Computed values

Formula & Symmetry & Theory & ΔH_f [eV per atom] \\
\hline
orthorhombic FeLiCl₃ & Fddd & r2SCAN+rVV10 & -1.5 \\
LiNiRhF6 & P42nm & DFT (PBE) & -1.9 \\
MoRuP & Pnma & r2SCAN meta-GGA & -0.6 \\
rhombohedral CuY₂TlO₄ & R3̄m & r2SCAN meta-GGA & -2.5 \\
monoclinic CuFrF₃ & C2/c & r2SCAN meta-GGA & -2.3 \\
hexagonal SrBaK₂As₂ & P6̄m2 & r2SCAN+rVV10 & -1.0 \\
monoclinic CoKO₂ & P2₁/c & r2SCAN+U & -1.4 \\
cubic Pd₃NaO₄ & Pm3̄n & r2SCAN meta-GGA & -0.9 \\
hexagonal EuLiP & P6₃/mmc & DFT (PBE) & -1.0 \\
NaMnB2O5 & C2/c & r2SCAN+U & -2.4 \\
rhombohedral InRbH & R3̄m & HSE06 hybrid DFT & -0.2 \\
tetragonal NaCa₂CmSe₄ & I4/mmm & r2SCAN meta-GGA & -2.1 \\
triclinic LiCrBF₆ & P1̄ & r2SCAN+U & -2.9 \\
triclinic CrFe₂Se₄ & P1̄ & r2SCAN meta-GGA & -0.5 \\
Na2SnB3 & R-3m & r2SCAN meta-GGA & -0.1 \\
tetragonal CrAlMgO₄ & P4̄m2 & r2SCANh & -3.0 \\